The ligand transfer F* + Zn(C2H5)2 → C2H5* + ZnF(C2H5), which hands C2H5 to a top Al atom (originally bonded to 2 O and 2 F) on am-Al2O3 with 7.2 F per nm² of surface (1.11 nm^2 surface supercell) was studied in rev-vdW-DF2//r2SCAN+rVV10 (remark: not checked against measurements; one patch of a glass that a learned potential made; the surface is metastable, as it has a lower form), where its energy of the most stable bound configuration located relative to reactants at infinite separation equals -1.09 eV and its energy of the separated products relative to the most strongly bound state found equals 1.66 eV.